Relaxed structures from a DFT study of Au on Si's site next to B on Si's site in Si (Fd-3m)

They can include metastable forms and reference structures, such as a clean host or a free molecule. Learned potentials proposed many of the starting structures, and made any amorphous part.

A periodic cell (AuBSi214, charge -1, net moment 3 μB), relaxed in HSE06:
216
Lattice="16.3327 0 0 0 0 16.3327 0 -16.3327 0" pbc="T T T"
Si 0.683 -15.654 0.685
Si 6.122 -15.652 0.681
Si 11.578 -15.656 0.688
Si 3.403 -12.932 0.681
Si 8.847 -12.933 0.68
Si 14.295 -12.935 0.684
Si 0.683 -10.213 0.685
Si 6.122 -10.208 0.68
Si 11.57 -10.209 0.682
Si 3.399 -7.477 0.688
Si 8.845 -7.485 0.682
Si 14.292 -7.486 0.683
Si 0.681 -4.761 0.685
Si 6.12 -4.76 0.684
Si 11.568 -4.762 0.683
Si 3.4 -2.039 0.685
Si 8.842 -2.039 0.685
Si 14.294 -2.041 0.685
Si 4.761 -14.294 2.045
Si 10.211 -14.293 2.044
Si 7.485 -11.57 2.042
Si 12.933 -11.571 2.043
Si 4.762 -8.844 2.044
Si 10.208 -8.847 2.043
Si 15.655 -8.849 2.044
Si 7.484 -6.122 2.043
Si 12.931 -6.124 2.045
Si 10.206 -3.4 2.044
Si 15.656 -3.399 2.048
Si 15.656 -14.295 2.05
Si 2.042 -11.578 2.05
Si 2.044 -6.106 2.06
Si 4.76 -3.399 2.05
Si 2.042 -0.68 2.053
Si 7.477 -0.68 2.05
Si 12.949 -0.678 2.06
Si 3.404 -15.651 3.416
Si 8.846 -15.652 3.405
Si 14.326 -15.662 3.437
Si 0.688 -12.946 3.418
Si 6.124 -12.931 3.404
Si 11.575 -12.935 3.407
Si 3.403 -10.209 3.405
Si 8.847 -10.208 3.405
Si 14.295 -10.212 3.408
Si 0.682 -7.484 3.404
Si 6.12 -7.479 3.407
Si 11.569 -7.485 3.406
Si 8.843 -4.76 3.408
Si 14.293 -4.762 3.406
Si 3.393 -4.729 3.437
Si 0.68 -2.042 3.417
Si 6.109 -2.034 3.418
Si 11.57 -2.04 3.404
Si 2.03 -14.321 4.793
Si 7.482 -14.294 4.766
Si 12.942 -14.296 4.769
Si 4.761 -11.572 4.766
Si 10.211 -11.571 4.765
Si 15.656 -11.578 4.767
Si 2.042 -8.846 4.767
Si 7.484 -8.844 4.765
Si 12.933 -8.847 4.767
Si 4.759 -6.113 4.769
Si 10.208 -6.122 4.767
Si 15.657 -6.122 4.766
Si 7.477 -3.399 4.767
Si 12.933 -3.398 4.766
Si 2.051 -3.345 4.82
Si 4.734 -0.692 4.793
Si 10.209 -0.68 4.767
Si 15.71 -0.671 4.82
Si 6.111 -15.651 6.123
Si 11.576 -15.656 6.129
Si 14.326 -12.965 6.135
Si 3.404 -12.943 6.123
Si 8.846 -12.933 6.125
Si 0.683 -10.212 6.127
Si 6.122 -10.209 6.125
Si 11.578 -10.216 6.128
Si 3.399 -7.479 6.129
Si 8.839 -7.477 6.128
Si 14.295 -7.482 6.127
Si 11.573 -4.76 6.127
Si 0.679 -4.748 6.128
Si 6.09 -4.729 6.135
Si 8.842 -2.039 6.127
Si 14.307 -2.044 6.128
Si 0.836 -15.782 6.254
Si 3.273 -1.886 6.254
B 2.196 -0.526 7.331
Si 4.734 -14.321 7.497
Si 10.209 -14.294 7.486
Si 15.71 -14.347 7.476
Si 2.042 -11.58 7.485
Si 7.477 -11.578 7.486
Si 12.949 -11.588 7.483
Si 4.761 -8.846 7.486
Si 10.206 -8.848 7.485
Si 15.655 -8.848 7.486
Si 2.039 -6.112 7.488
Si 7.467 -6.106 7.483
Si 12.936 -6.118 7.489
Si 10.207 -3.4 7.486
Si 15.669 -3.385 7.491
Si 4.708 -3.345 7.476
Si 7.475 -0.68 7.485
Si 12.943 -0.683 7.488
Si 3.273 -15.782 8.691
Au 0.868 -1.854 8.66
Si 8.842 -15.654 8.844
Si 14.307 -15.655 8.849
Si 0.68 -12.944 8.847
Si 6.109 -12.946 8.84
Si 11.57 -12.931 8.846
Si 3.4 -10.212 8.844
Si 8.842 -10.213 8.844
Si 14.294 -10.212 8.846
Si 0.682 -7.482 8.845
Si 6.124 -7.484 8.846
Si 11.57 -7.485 8.846
Si 8.843 -4.761 8.846
Si 3.399 -4.748 8.849
Si 14.307 -4.748 8.843
Si 6.111 -2.042 8.847
Si 11.573 -2.04 8.845
Si 2.051 -14.347 10.15
Si 7.477 -14.295 10.204
Si 12.933 -14.293 10.203
Si 4.76 -11.578 10.204
Si 10.206 -11.571 10.205
Si 15.656 -11.575 10.204
Si 2.041 -8.848 10.205
Si 7.484 -8.849 10.205
Si 12.931 -8.849 10.206
Si 4.762 -6.122 10.203
Si 10.206 -6.124 10.206
Si 15.653 -6.12 10.207
Si 2.036 -3.386 10.191
Si 7.48 -3.399 10.204
Si 12.935 -3.401 10.207
Si 4.708 -0.671 10.151
Si 10.207 -0.681 10.205
Si 15.669 -0.686 10.191
Si 6.09 -15.662 11.534
Si 3.393 -12.965 11.534
Si 0.679 -15.655 11.553
Si 11.573 -15.654 11.565
Si 8.843 -12.935 11.565
Si 14.293 -12.934 11.567
Si 0.681 -10.212 11.566
Si 6.12 -10.212 11.565
Si 11.568 -10.21 11.568
Si 3.401 -7.482 11.565
Si 8.845 -7.486 11.568
Si 14.293 -7.485 11.567
Si 6.121 -4.762 11.567
Si 11.57 -4.762 11.567
Si 0.684 -4.748 11.553
Si 3.399 -2.044 11.553
Si 8.843 -2.041 11.566
Si 14.307 -2.038 11.553
Si 4.759 -14.296 12.918
Si 10.208 -14.294 12.927
Si 15.657 -14.293 12.927
Si 2.044 -11.588 12.911
Si 7.484 -11.571 12.927
Si 12.931 -11.572 12.929
Si 4.761 -8.847 12.927
Si 10.207 -8.848 12.929
Si 15.654 -8.849 12.929
Si 2.039 -6.118 12.924
Si 7.483 -6.124 12.929
Si 12.931 -6.124 12.929
Si 4.762 -3.398 12.927
Si 10.206 -3.401 12.929
Si 15.653 -3.401 12.925
Si 2.039 -0.683 12.917
Si 7.467 -0.678 12.911
Si 12.936 -0.684 12.924
Si 3.399 -15.656 14.284
Si 8.839 -15.656 14.282
Si 14.295 -15.654 14.287
Si 0.682 -12.931 14.29
Si 6.12 -12.935 14.285
Si 11.569 -12.934 14.291
Si 3.399 -10.216 14.282
Si 8.845 -10.209 14.29
Si 14.292 -10.21 14.292
Si 0.682 -7.485 14.29
Si 6.121 -7.485 14.291
Si 11.569 -7.486 14.291
Si 3.401 -4.76 14.287
Si 8.845 -4.762 14.292
Si 14.293 -4.762 14.291
Si 0.682 -2.04 14.287
Si 6.124 -2.04 14.29
Si 11.57 -2.04 14.29
Si 7.484 -14.293 15.649
Si 4.762 -11.571 15.649
Si 2.042 -14.294 15.651
Si 12.933 -14.294 15.652
Si 10.208 -11.571 15.652
Si 15.655 -11.571 15.654
Si 2.043 -8.848 15.654
Si 7.484 -8.847 15.652
Si 12.931 -8.848 15.653
Si 4.761 -6.122 15.652
Si 10.207 -6.124 15.653
Si 15.654 -6.124 15.654
Si 2.041 -3.4 15.653
Si 7.484 -3.4 15.654
Si 12.931 -3.401 15.654
Si 4.761 -0.68 15.651
Si 10.206 -0.68 15.654
Si 15.655 -0.681 15.653

A periodic cell (AuBSi214, net moment 2 μB), relaxed in HSE06:
216
Lattice="16.3327 0 0 0 0 16.3327 0 -16.3327 0" pbc="T T T"
Si 0.665 -15.725 0.626
Si 3.4 -12.969 0.645
Si 3.343 -2.063 0.635
Si 6.124 -15.657 0.677
Si 11.578 -15.658 0.678
Si 8.847 -12.935 0.677
Si 14.296 -12.944 0.674
Si 0.681 -10.215 0.674
Si 6.118 -10.214 0.677
Si 11.57 -10.213 0.679
Si 3.398 -7.481 0.68
Si 8.841 -7.489 0.681
Si 14.293 -7.489 0.681
Si 6.116 -4.764 0.681
Si 11.569 -4.768 0.685
Si 0.686 -4.746 0.663
Si 8.854 -2.045 0.684
Si 14.315 -2.044 0.656
Si 4.758 -14.302 2.034
Si 10.211 -14.297 2.036
Si 15.662 -14.327 2.004
Si 2.039 -11.593 2.019
Si 7.485 -11.572 2.037
Si 12.934 -11.577 2.036
Si 15.654 -8.851 2.04
Si 4.759 -8.848 2.037
Si 10.208 -8.85 2.04
Si 2.036 -6.115 2.032
Si 7.479 -6.125 2.042
Si 12.932 -6.128 2.045
Si 4.732 -3.4 2.013
Si 10.21 -3.407 2.048
Si 15.649 -3.409 2.035
Si 2.042 -0.685 2.03
Si 7.483 -0.689 2.039
Si 12.946 -0.688 2.027
Si 3.397 -15.659 3.398
Si 8.845 -15.655 3.398
Si 14.297 -15.658 3.392
Si 0.678 -12.952 3.38
Si 6.12 -12.932 3.395
Si 11.57 -12.933 3.399
Si 3.398 -10.217 3.391
Si 8.845 -10.209 3.401
Si 14.291 -10.212 3.4
Si 0.679 -7.481 3.397
Si 6.12 -7.487 3.404
Si 11.568 -7.487 3.404
Si 3.398 -4.764 3.399
Si 8.841 -4.764 3.406
Si 14.292 -4.765 3.406
Si 0.679 -2.045 3.395
Si 6.105 -2.047 3.387
Si 11.58 -2.044 3.398
Si 2.041 -14.294 4.759
Si 7.484 -14.293 4.757
Si 12.936 -14.295 4.755
Si 4.761 -11.569 4.758
Si 10.209 -11.57 4.76
Si 15.657 -11.577 4.752
Si 2.04 -8.843 4.76
Si 7.485 -8.846 4.763
Si 12.932 -8.848 4.764
Si 4.759 -6.12 4.765
Si 10.207 -6.123 4.767
Si 15.653 -6.124 4.768
Si 2.039 -3.402 4.762
Si 7.474 -3.4 4.761
Si 12.933 -3.404 4.769
Si 4.76 -0.682 4.76
Si 10.209 -0.684 4.758
Si 15.655 -0.684 4.76
Si 0.679 -15.653 6.122
Si 6.123 -15.653 6.121
Si 11.571 -15.653 6.117
Si 3.399 -12.928 6.12
Si 8.845 -12.929 6.12
Si 14.293 -12.931 6.12
Si 0.678 -10.205 6.122
Si 6.121 -10.205 6.122
Si 11.569 -10.207 6.124
Si 3.398 -7.474 6.134
Si 8.845 -7.484 6.127
Si 14.291 -7.484 6.129
Si 0.68 -4.758 6.13
Si 6.118 -4.76 6.131
Si 11.57 -4.762 6.13
Si 3.398 -2.039 6.125
Si 8.846 -2.043 6.126
Si 14.296 -2.04 6.129
Si 4.765 -14.287 7.481
Si 10.212 -14.289 7.477
Si 15.652 -14.292 7.485
Si 2.041 -11.567 7.484
Si 7.485 -11.565 7.482
Si 12.935 -11.566 7.483
Si 4.761 -8.841 7.487
Si 10.209 -8.844 7.487
Si 15.657 -8.836 7.495
Si 2.038 -6.102 7.51
Si 7.484 -6.12 7.489
Si 12.934 -6.12 7.494
Si 4.756 -3.393 7.496
Si 10.214 -3.399 7.496
Si 15.656 -3.399 7.497
Si 2.04 -0.678 7.488
Si 7.484 -0.675 7.488
Si 12.928 -0.682 7.484
Si 8.857 -15.652 8.841
Si 3.399 -15.643 8.843
Si 14.283 -15.647 8.844
Si 0.678 -12.93 8.846
Si 6.126 -12.927 8.844
Si 11.569 -12.925 8.842
Si 3.399 -10.204 8.846
Si 8.845 -10.202 8.846
Si 14.293 -10.204 8.848
Si 6.12 -7.477 8.85
Si 0.678 -7.464 8.87
Si 11.57 -7.482 8.851
Si 8.846 -4.761 8.852
Si 14.295 -4.758 8.86
Si 3.399 -4.727 8.886
Si 0.677 -2.025 8.86
Si 6.122 -2.04 8.856
Si 11.587 -2.044 8.864
Si 2.036 -14.298 10.213
Si 7.504 -14.28 10.197
Si 12.925 -14.289 10.205
Si 4.764 -11.566 10.205
Si 10.212 -11.56 10.206
Si 15.652 -11.57 10.209
Si 2.041 -8.842 10.211
Si 7.483 -8.841 10.21
Si 12.936 -8.839 10.212
Si 4.757 -6.116 10.219
Si 10.21 -6.12 10.214
Si 15.662 -6.087 10.244
Si 7.484 -3.397 10.216
Si 12.96 -3.395 10.242
Si 10.214 -0.68 10.208
Si 15.635 -0.679 10.218
Si 4.766 -0.648 10.219
Si 2.02 -3.349 10.274
Si 0.672 -15.657 11.564
Si 11.572 -15.654 11.571
Si 6.156 -15.643 11.561
Si 3.398 -12.929 11.561
Si 8.857 -12.924 11.569
Si 14.287 -12.931 11.564
Si 0.68 -10.206 11.57
Si 6.122 -10.204 11.57
Si 11.572 -10.201 11.57
Si 3.396 -7.48 11.576
Si 8.844 -7.48 11.572
Si 14.297 -7.475 11.575
Si 6.121 -4.757 11.574
Si 11.578 -4.762 11.574
Si 0.664 -4.708 11.642
Si 14.336 -2.05 11.628
Si 3.442 -1.989 11.625
Si 8.856 -2.042 11.571
Si 4.765 -14.304 12.901
Si 10.214 -14.291 12.93
Si 15.641 -14.308 12.927
Si 2.04 -11.572 12.928
Si 7.484 -11.571 12.925
Si 12.93 -11.57 12.931
Si 4.76 -8.843 12.931
Si 10.21 -8.841 12.933
Si 15.655 -8.843 12.933
Si 2.041 -6.113 12.935
Si 7.481 -6.121 12.939
Si 12.946 -6.11 12.938
Si 10.214 -3.404 12.935
Si 7.496 -0.682 12.932
Si 12.935 -0.681 12.93
Si 4.759 -3.399 12.964
Si 15.766 -3.273 13.088
Au 1.822 -0.888 13.137
Si 3.445 -15.713 14.244
Si 8.856 -15.654 14.292
Si 14.337 -15.712 14.3
Si 0.679 -12.947 14.274
Si 6.122 -12.94 14.29
Si 11.588 -12.948 14.293
Si 3.398 -10.208 14.289
Si 8.846 -10.209 14.293
Si 14.297 -10.213 14.29
Si 0.679 -7.478 14.295
Si 6.105 -7.47 14.296
Si 11.58 -7.482 14.294
Si 8.853 -4.768 14.295
Si 3.341 -4.716 14.313
Si 14.315 -4.738 14.293
Si 6.147 -2.049 14.3
Si 11.577 -2.045 14.294
B 0.533 -2.203 14.453
Si 1.882 -3.287 15.539
Si 15.766 -0.838 15.525
Si 2.023 -14.358 15.601
Si 7.485 -14.299 15.648
Si 12.961 -14.325 15.644
Si 4.756 -11.579 15.643
Si 10.215 -11.579 15.648
Si 15.657 -11.582 15.647
Si 7.474 -8.844 15.65
Si 4.732 -6.096 15.649
Si 12.934 -8.852 15.653
Si 2.039 -8.845 15.651
Si 10.211 -6.131 15.656
Si 15.649 -6.118 15.658
Si 7.497 -3.412 15.662
Si 12.934 -3.409 15.659
Si 4.763 -0.713 15.655
Si 10.214 -0.685 15.653

A periodic cell (AuBSi214, charge +1, net moment 1 μB), relaxed in HSE06:
216
Lattice="16.3327 0 0 0 0 16.3327 0 -16.3327 0" pbc="T T T"
Si 0.661 -15.722 0.638
Si 3.334 -2.062 0.638
Si 11.578 -15.659 0.678
Si 6.105 -15.649 0.66
Si 3.407 -12.951 0.661
Si 8.847 -12.935 0.678
Si 14.295 -12.942 0.678
Si 0.681 -10.209 0.678
Si 6.121 -10.208 0.678
Si 11.568 -10.215 0.681
Si 3.397 -7.478 0.678
Si 8.841 -7.487 0.681
Si 14.287 -7.492 0.685
Si 6.114 -4.761 0.678
Si 11.564 -4.768 0.685
Si 0.672 -4.748 0.665
Si 14.309 -2.051 0.664
Si 8.847 -2.042 0.678
Si 4.758 -14.298 2.037
Si 10.212 -14.296 2.035
Si 15.657 -14.323 2.012
Si 2.036 -11.584 2.027
Si 7.487 -11.569 2.035
Si 12.933 -11.577 2.04
Si 15.651 -8.851 2.044
Si 4.759 -8.844 2.036
Si 10.207 -8.849 2.04
Si 2.037 -6.113 2.03
Si 7.479 -6.123 2.04
Si 12.928 -6.128 2.045
Si 4.733 -3.398 2.012
Si 10.205 -3.404 2.044
Si 15.645 -3.411 2.042
Si 2.04 -0.683 2.036
Si 7.472 -0.687 2.027
Si 12.944 -0.687 2.029
Si 3.398 -15.657 3.399
Si 8.844 -15.655 3.392
Si 14.294 -15.659 3.395
Si 0.678 -12.951 3.384
Si 6.126 -12.93 3.395
Si 11.57 -12.935 3.402
Si 3.401 -10.212 3.392
Si 8.847 -10.209 3.402
Si 14.292 -10.215 3.404
Si 0.678 -7.48 3.397
Si 6.121 -7.485 3.402
Si 11.567 -7.489 3.406
Si 3.397 -4.761 3.395
Si 8.841 -4.764 3.404
Si 14.287 -4.768 3.409
Si 0.677 -2.046 3.397
Si 6.105 -2.045 3.384
Si 11.576 -2.045 3.397
Si 2.043 -14.292 4.758
Si 7.491 -14.291 4.755
Si 12.937 -14.296 4.76
Si 4.765 -11.565 4.755
Si 10.211 -11.569 4.761
Si 15.658 -11.58 4.757
Si 2.04 -8.844 4.761
Si 7.486 -8.844 4.761
Si 12.933 -8.849 4.766
Si 4.759 -6.119 4.761
Si 10.207 -6.123 4.766
Si 15.651 -6.127 4.768
Si 2.039 -3.402 4.76
Si 7.476 -3.398 4.758
Si 12.928 -3.404 4.768
Si 4.764 -0.68 4.758
Si 10.212 -0.683 4.76
Si 15.653 -0.684 4.76
Si 0.682 -15.654 6.118
Si 6.13 -15.652 6.114
Si 11.581 -15.655 6.129
Si 3.404 -12.926 6.115
Si 8.852 -12.93 6.121
Si 14.295 -12.934 6.125
Si 0.679 -10.208 6.125
Si 6.126 -10.204 6.121
Si 11.571 -10.209 6.126
Si 3.401 -7.475 6.129
Si 8.847 -7.485 6.126
Si 14.292 -7.487 6.132
Si 0.681 -4.761 6.126
Si 6.121 -4.761 6.125
Si 11.568 -4.764 6.132
Si 3.402 -2.041 6.118
Si 8.848 -2.044 6.125
Si 14.294 -2.042 6.125
Si 4.777 -14.279 7.469
Si 10.217 -14.291 7.482
Si 15.661 -14.298 7.489
Si 2.051 -11.568 7.485
Si 7.492 -11.564 7.481
Si 12.938 -11.569 7.486
Si 4.765 -8.838 7.482
Si 10.211 -8.844 7.487
Si 15.658 -8.84 7.497
Si 2.036 -6.11 7.501
Si 7.487 -6.118 7.486
Si 12.933 -6.123 7.494
Si 4.758 -3.394 7.489
Si 10.215 -3.398 7.497
Si 15.649 -3.406 7.487
Si 2.044 -0.679 7.478
Si 7.487 -0.673 7.486
Si 12.946 -0.687 7.501
Si 8.858 -15.652 8.843
Si 3.413 -15.643 8.819
Si 0.679 -12.93 8.847
Si 6.132 -12.924 8.841
Si 11.578 -12.93 8.847
Si 3.404 -10.197 8.843
Si 8.852 -10.204 8.847
Si 6.126 -7.478 8.847
Si 0.683 -2.039 8.839
Si 6.125 -2.044 8.847
Si 14.312 -15.649 8.868
Si 14.295 -10.208 8.851
Si 0.678 -7.466 8.868
Si 11.57 -7.485 8.852
Si 8.847 -4.76 8.852
Si 14.295 -4.761 8.859
Si 3.407 -4.744 8.868
Si 11.59 -2.045 8.868
Si 2.081 -14.286 10.203
Si 7.504 -14.279 10.196
Si 12.936 -14.298 10.215
Si 4.777 -11.552 10.196
Si 10.217 -11.565 10.208
Si 15.661 -11.572 10.215
Si 2.043 -8.841 10.209
Si 7.491 -8.838 10.208
Si 12.937 -8.843 10.213
Si 4.758 -6.12 10.215
Si 10.212 -6.118 10.213
Si 15.657 -6.095 10.24
Si 2.008 -3.381 10.244
Si 7.483 -3.394 10.215
Si 12.962 -3.398 10.24
Si 10.215 -0.68 10.209
Si 15.676 -0.714 10.245
Si 4.769 -0.642 10.204
Si 11.574 -15.657 11.574
Si 0.73 -15.644 11.561
Si 6.153 -15.643 11.56
Si 14.312 -12.951 11.566
Si 3.413 -12.902 11.56
Si 8.858 -12.926 11.569
Si 0.682 -10.201 11.571
Si 6.13 -10.197 11.569
Si 11.581 -10.212 11.572
Si 3.398 -7.482 11.574
Si 8.844 -7.474 11.572
Si 14.294 -7.478 11.576
Si 11.578 -4.761 11.576
Si 0.661 -4.721 11.639
Si 6.104 -4.743 11.566
Si 14.336 -2.061 11.639
Si 3.411 -1.996 11.56
Si 8.855 -2.041 11.571
Si 4.768 -14.287 12.891
Si 10.215 -14.292 12.93
Si 2.044 -11.561 12.929
Si 7.487 -11.569 12.922
Si 12.946 -11.584 12.937
Si 4.764 -8.841 12.93
Si 10.212 -8.843 12.932
Si 15.653 -8.843 12.934
Si 2.04 -6.119 12.933
Si 7.472 -6.11 12.937
Si 12.944 -6.112 12.936
Si 10.213 -3.402 12.934
Si 7.495 -0.679 12.929
Si 12.937 -0.683 12.933
Si 15.676 -14.328 12.964
Si 4.728 -3.38 12.965
Si 15.764 -3.292 13.089
Au 1.806 -0.917 13.167
Si 3.411 -15.643 14.246
Si 8.855 -15.654 14.291
Si 14.336 -15.722 14.311
Si 11.59 -12.951 14.294
Si 0.683 -12.922 14.289
Si 6.125 -12.93 14.294
Si 3.402 -10.201 14.291
Si 8.848 -10.208 14.293
Si 14.294 -10.208 14.292
Si 0.677 -7.48 14.295
Si 6.105 -7.467 14.294
Si 11.576 -7.48 14.295
Si 8.847 -4.761 14.292
Si 3.334 -4.721 14.312
Si 14.309 -4.747 14.301
Si 6.133 -2.039 14.289
Si 11.576 -2.046 14.295
B 0.525 -2.201 14.451
Si 1.884 -3.293 15.543
Si 15.764 -0.839 15.542
Si 2.008 -14.327 15.631
Si 7.483 -14.298 15.644
Si 12.962 -14.323 15.648
Si 4.758 -11.572 15.644
Si 10.215 -11.58 15.647
Si 7.476 -8.841 15.648
Si 4.733 -6.095 15.648
Si 4.728 -0.715 15.63
Si 15.649 -11.57 15.656
Si 12.928 -8.851 15.654
Si 2.039 -8.843 15.652
Si 10.205 -6.127 15.654
Si 15.646 -6.125 15.66
Si 7.486 -3.406 15.656
Si 12.931 -3.41 15.66
Si 10.213 -0.684 15.652

A periodic cell (AuBSi214, net moment 2 μB), relaxed in HSE06:
216
Lattice="16.3327 0 0 0 0 16.3327 0 -16.3327 0" pbc="T T T"
Si 0.683 -15.655 0.684
Si 6.123 -15.654 0.676
Si 11.578 -15.657 0.692
Si 3.403 -12.934 0.675
Si 8.847 -12.932 0.68
Si 14.295 -12.936 0.689
Si 0.683 -10.209 0.686
Si 6.123 -10.207 0.678
Si 11.57 -10.209 0.684
Si 3.4 -7.474 0.684
Si 8.846 -7.485 0.682
Si 14.293 -7.482 0.687
Si 0.682 -4.76 0.684
Si 6.119 -4.759 0.68
Si 11.57 -4.761 0.686
Si 3.401 -2.039 0.682
Si 8.843 -2.039 0.684
Si 14.295 -2.041 0.686
Si 4.763 -14.293 2.039
Si 10.212 -14.291 2.043
Si 2.044 -11.58 2.046
Si 7.487 -11.568 2.04
Si 12.934 -11.569 2.045
Si 4.764 -8.841 2.038
Si 10.209 -8.845 2.044
Si 15.655 -8.843 2.048
Si 7.487 -6.119 2.04
Si 4.762 -3.397 2.046
Si 15.659 -3.396 2.047
Si 2.044 -0.679 2.05
Si 7.48 -0.679 2.046
Si 15.658 -14.297 2.052
Si 2.046 -6.104 2.058
Si 12.933 -6.119 2.05
Si 10.217 -3.398 2.053
Si 12.953 -0.678 2.064
Si 8.85 -15.653 3.402
Si 14.327 -15.662 3.441
Si 3.408 -15.65 3.41
Si 0.688 -12.947 3.418
Si 6.127 -12.932 3.399
Si 11.577 -12.933 3.408
Si 3.406 -10.21 3.396
Si 8.85 -10.207 3.404
Si 14.297 -10.21 3.408
Si 0.689 -7.479 3.408
Si 6.125 -7.479 3.402
Si 11.572 -7.484 3.407
Si 8.848 -4.759 3.407
Si 14.302 -4.757 3.412
Si 3.399 -4.731 3.433
Si 0.685 -2.041 3.416
Si 6.114 -2.036 3.412
Si 11.592 -2.038 3.425
Si 2.043 -14.315 4.79
Si 7.489 -14.292 4.762
Si 12.943 -14.295 4.77
Si 4.768 -11.568 4.759
Si 10.213 -11.569 4.765
Si 15.657 -11.577 4.765
Si 2.045 -8.853 4.76
Si 7.489 -8.841 4.763
Si 12.935 -8.846 4.767
Si 4.764 -6.116 4.764
Si 10.214 -6.118 4.767
Si 15.657 -6.118 4.773
Si 7.482 -3.398 4.763
Si 12.968 -3.399 4.8
Si 2.063 -3.34 4.813
Si 4.746 -0.685 4.782
Si 10.213 -0.68 4.769
Si 15.725 -0.664 4.821
Si 11.578 -15.655 6.128
Si 6.118 -15.649 6.118
Si 14.324 -12.96 6.132
Si 3.409 -12.934 6.118
Si 8.851 -12.933 6.124
Si 0.685 -10.214 6.123
Si 6.13 -10.21 6.121
Si 11.58 -10.214 6.129
Si 3.412 -7.496 6.115
Si 8.844 -7.474 6.127
Si 14.299 -7.484 6.131
Si 0.714 -4.756 6.133
Si 11.579 -4.756 6.135
Si 6.097 -4.732 6.127
Si 8.845 -2.039 6.125
Si 14.355 -2.019 6.179
Si 3.29 -1.882 6.242
Si 0.839 -15.767 6.256
B 2.206 -0.532 7.327
Si 4.74 -14.314 7.483
Si 10.211 -14.295 7.487
Si 15.71 -14.336 7.477
Si 2.044 -11.577 7.483
Si 7.481 -11.579 7.483
Si 12.947 -11.587 7.484
Si 4.767 -8.853 7.483
Si 15.654 -8.855 7.485
Si 10.209 -8.846 7.484
Si 2.051 -6.147 7.48
Si 7.47 -6.105 7.481
Si 12.938 -6.122 7.488
Si 10.207 -3.398 7.488
Si 15.702 -3.44 7.542
Si 4.719 -3.343 7.465
Si 7.478 -0.678 7.482
Si 12.941 -0.676 7.502
Au 0.887 -1.822 8.639
Si 3.278 -15.765 8.69
Si 8.843 -15.654 8.844
Si 14.297 -15.633 8.847
Si 0.68 -12.935 8.847
Si 6.11 -12.946 8.839
Si 11.566 -12.927 8.845
Si 3.403 -10.214 8.842
Si 8.841 -10.209 8.844
Si 14.291 -10.214 8.847
Si 0.682 -7.496 8.845
Si 6.124 -7.484 8.838
Si 3.409 -4.766 8.815
Si 8.843 -4.76 8.846
Si 6.114 -2.042 8.842
Si 11.569 -2.04 8.849
Si 11.571 -7.484 8.853
Si 14.299 -4.767 8.881
Si 2.05 -14.337 10.148
Si 1.999 -3.446 10.143
Si 4.71 -0.664 10.136
Si 7.475 -14.296 10.202
Si 12.925 -14.282 10.213
Si 4.761 -11.578 10.203
Si 10.2 -11.571 10.207
Si 15.654 -11.572 10.206
Si 2.042 -8.856 10.206
Si 12.924 -8.857 10.209
Si 7.481 -8.846 10.205
Si 15.644 -6.155 10.217
Si 4.762 -6.126 10.204
Si 10.203 -6.123 10.208
Si 7.481 -3.397 10.202
Si 12.924 -3.399 10.218
Si 10.205 -0.679 10.208
Si 15.641 -0.672 10.197
Si 6.088 -15.662 11.534
Si 0.677 -15.644 11.548
Si 3.394 -12.961 11.535
Si 3.352 -2.023 11.501
Si 11.568 -15.652 11.568
Si 8.838 -12.936 11.565
Si 14.288 -12.925 11.571
Si 0.68 -10.214 11.569
Si 6.119 -10.211 11.563
Si 11.56 -10.212 11.572
Si 3.398 -7.485 11.561
Si 8.84 -7.484 11.568
Si 14.28 -7.504 11.58
Si 0.653 -4.763 11.554
Si 6.118 -4.759 11.559
Si 11.563 -4.765 11.574
Si 8.841 -2.041 11.567
Si 14.295 -2.036 11.561
Si 4.757 -14.296 12.916
Si 10.203 -14.293 12.929
Si 15.647 -14.289 12.927
Si 2.043 -11.588 12.913
Si 7.482 -11.57 12.927
Si 12.925 -11.569 12.935
Si 15.652 -8.857 12.936
Si 4.76 -8.847 12.926
Si 10.203 -8.845 12.931
Si 2.04 -6.121 12.92
Si 7.478 -6.12 12.929
Si 12.927 -6.126 12.934
Si 4.728 -3.4 12.891
Si 10.202 -3.399 12.932
Si 15.645 -3.398 12.929
Si 2.024 -0.68 12.911
Si 7.464 -0.678 12.908
Si 12.929 -0.678 12.93
Si 3.396 -15.657 14.277
Si 8.835 -15.657 14.283
Si 14.292 -15.653 14.29
Si 0.681 -12.932 14.289
Si 6.119 -12.934 14.283
Si 11.566 -12.934 14.294
Si 3.398 -10.215 14.281
Si 8.843 -10.209 14.29
Si 14.289 -10.212 14.3
Si 0.676 -7.483 14.288
Si 6.119 -7.485 14.289
Si 11.565 -7.485 14.296
Si 3.393 -4.756 14.28
Si 8.841 -4.761 14.292
Si 14.288 -4.763 14.293
Si 0.678 -2.04 14.287
Si 6.102 -2.039 14.268
Si 11.567 -2.04 14.293
Si 2.04 -14.297 15.647
Si 7.483 -14.291 15.648
Si 4.762 -11.57 15.647
Si 4.76 -6.118 15.646
Si 7.473 -3.398 15.644
Si 4.756 -0.681 15.645
Si 12.932 -14.293 15.656
Si 10.207 -11.569 15.653
Si 15.653 -11.573 15.658
Si 2.043 -8.846 15.651
Si 7.484 -8.845 15.651
Si 12.929 -8.844 15.658
Si 10.205 -6.121 15.656
Si 15.653 -6.122 15.655
Si 2.039 -3.398 15.651
Si 12.93 -3.399 15.656
Si 10.205 -0.678 15.655
Si 15.653 -0.68 15.653
